With LDA, we obtain for Ti₂CoNi₃Al₁₀ [Amm2] (remark: doubtful: it includes the strain energy of another functional's geometry) an excess enthalpy over a mechanical mixture of I4/mmm TiNi₂Al₅ and I4/mmm TiCo₂Al₅ of -1.207 meV atom⁻¹.
Calculations on Ti₂Co₃NiAl₁₀ [Amm2] with rVV10 (remark: doubtful: it includes the strain energy of another functional's geometry) yield an excess enthalpy over a mechanical mixture of I4/mmm TiNi₂Al₅ and I4/mmm TiCo₂Al₅ of -0.729 meV atom⁻¹.